Calculated properties

Crystal & System & Method & Remark & Quadrupole coupling eQVzz/h of ⁸⁷Sr [MHz] \\
\hline
m-ZrO$_{2}$ & strontium substitutional on zirconium neighboring a tantalum substitutional on zirconium (SrZr–TaZr), charge 0, spin 1/2, about C1 symmetry, nucleus: Sr with 7 O at 2.33 to 2.47 Å, part of the defect, 2.38 Å from the atom with the most spin & r²SCAN on HSE06 geometries & this charge is never the stable one; the sign means little, as η is near 1 & 65.0 \\